Simulation summary

Crystal & Symmetry & Functional & Result \\
\hline
Rb2TlCrBr6 & P21/c, #14 & r2SCAN+U+rVV10 & nearest neighbours (Cr–Br) 2.52 Å; nearest neighbours (Tl–Br) 3.14 Å; nearest neighbours (Rb–Br) 3.39 Å \\
Zr3Rh2Pd & Cmmm, #65 & r2SCAN meta-GGA & plasma frequency 5.66 eV; rms Fermi velocity 4.79 ×10⁵ m/s; resistivity times mean free path 7.67 ×10⁻¹⁶ Ω m²; lowest plasma frequency 4.77 eV; highest plasma frequency 6.15 eV; resistivity times mean free path along best axis 6.72 ×10⁻¹⁶ Ω m² \\